HoRh(110)/RuSi(110) interface
functional: r²SCAN+rVV10
shortest distance across: 2.26 Å
interface dipole: -1.47 eV